* trigonal Se6Sn2Ti in P-3m1, #164, neutral tin-on-titanium antisite, 36-atom host supercell: PBE+D3(BJ) mean outward shift of the defect site's first shell of neighbours 0.130 Å, largest shift of a host atom 0.133 Å
* hexagonal N3NbTa2 in P-62m, #189, (10-10) facet, 4.4 Å thick film: DFT-PBE density of states within about 0.2 eV of the Fermi level 1.011 states/eV per atom
* hexagonal diamond tin in P6_3/mmc, #194: DFT-PBE (remark: doubtful) density of states within about 0.2 eV of the Fermi level 0.044 states/eV per atom
* Mn3O4 in I41/amd, Fe substituting for Mn (site 1 of 2), 1 in 12: r2SCAN+rVV10 net spin moment of the cell 13 μB, largest spin moment on one atom 4.290 μB
* Sn2Si3Ge5 in Cm, neutral Ge vacancy (site 2 of 3), 30-atom cell, from the pure elements: DFT-r2SCAN formation energy 2.43 eV
* monoclinic CdMgO8Zn6 in Pm, #6: SevenNet-0 (machine-learned potential) transverse speed of sound in a polycrystal 2.612 km/s, elastic Debye temperature 373.6 K
* α-tantalum hemicarbide in P-3m1, #164, (10-10) facet, 13.4 Å thick film: DFT-PBEsol density of states within about 0.2 eV of the Fermi level 0.643 states/eV per atom
* BaSnPCl in R3m, sheet, 1 layer: LDA (VWN) calculated band gap 1.17 eV
* GaAlNP in Cm, (010) surface, 5.2 Å film: PBE+D3 calculated smallest direct gap 1.285 eV
* B20 cobalt monosilicide, aluminum substituting for silicon, sublattice concentration 1/16: DFT-PBEsol calculated gap between filled and empty levels 0.000 eV
* orthorhombic NbO5Ta in Pmm2, #25, neutral missing oxygen atom (site 2 of 7), 28-atom host supercell: DFT-PBEsol net spin moment of the cell 0.000 μB, largest spin moment on one atom 0.000 μB
* Ge3SnSi2N8 in P1: DFT-PBE volume 11.6 Å³/atom
* orthorhombic CN2Ti3 in Immm, #71: PET-OMAD-S (machine-learned potential) bulk modulus 274 GPa
* rhombohedral As2BeGe in R3m, #160: SCAN density of states within about 0.2 eV of the Fermi level 0.032 states/eV per atom
* orthorhombic PdSi2Ti in Pmn2_1, #31, (100) facet, 7.8 Å thick film: WC density of states within about 0.2 eV of the Fermi level 0.464 states/eV per atom
* NiCu3Al4 in P4/mmm: DFT-PBE density of states within about 0.4 eV of the Fermi level 0.239 states/eV per atom
* tetragonal yttrium nickel borocarbide in I4/mmm, #139, neutral missing yttrium atom, 30-atom host supercell: DFT-PBE mean outward shift of the defect site's first shell of neighbours 0.038 Å, largest shift of a host atom 0.082 Å
* tetragonal ditungsten boride in I4/mcm, #140, neutral missing boron atom, 24-atom host supercell, W-rich regime: DFT-r2SCAN formation energy 1.15 eV
* hexagonal N2NbTa in P-6m2, #187, (11-20) facet, 8.9 Å thick film: DFT-PBE work function 4.03 eV
* rhombohedral C4NbTa2Ti in R3m, #160, neutral missing niobium atom, 32 atoms per supercell, pure elements as reference: MACE-MPA-0 (machine-learned potential) formation energy 5.24 eV
* KLuS2 in R-3m, (11-20) surface, 8.0 Å film: DFT-PBEsol electron affinity 2.06 eV
* polar orthorhombic zirconium dioxide, (100) facet, 10.5 Å thick film: DFT (LDA) (remark: doubtful: it includes the strain energy of another functional's geometry) surface energy 1.68 J/m2 [lab value: ZrO2 (phase not stated): mean surface energy 0.6 J/m²]
* orthorhombic AsNbPTa in Imm2, #44, (010) facet, 5.1 Å thick film: DFT-PBE work function 4.52 eV
* monoclinic AgBiO2 in C2/m, #12, (010) facet, 5.3 Å thick film: DFT (LDA) calculated band gap 1.27 eV
* orthorhombic MoSe4W in Pmma, #51, two-dimensional structure, 3-layer slab: DFT (LDA) electron affinity 4.27 eV
* triclinic GeO8Si2Sn in P1, #1: DFT-HSE06 (remark: doubtful: it includes the strain energy of another functional's geometry) energy of mixing from SnSiO4 and GeSiO4 in the C2 structure -3.189 meV/atom
* δ-WN in P-6m2, Sb substituting for W, 25% Sb: DFT-PBEsol density of states within about 0.4 eV of the Fermi level 0.363 states/eV per atom
* trigonal Al2Si2Sr in P-3m1, #164, germanium substituting for aluminum, sublattice concentration 1/12: DFT-PBEsol lattice constant a 4.191 Å, lattice constant c 7.279 Å, mean distance from the doped site to its 4 nearest neighbours 2.511 Å, change in volume per atom -0.084 %
* MoPt in Pmma, (001) surface, 19.7 Å film: r2SCAN+rVV10 (remark: doubtful: it includes the strain energy of another functional's geometry) surface energy 2.68 J/m2
* monoclinic AlGaIn2N8Sc4 in Cm, #8: DFT-PBE (remark: doubtful: it includes the strain energy of another functional's geometry) formation energy -0.96 eV/atom
* Ta2Nb2CN3 in C2/m, (010) surface, 7.5 Å film: DFT-PBE calculated band gap 0.00 eV
* zincblende gallium bismuthide, (110) facet, 13.4 Å thick film: revPBE+D3(BJ) work function 3.90 eV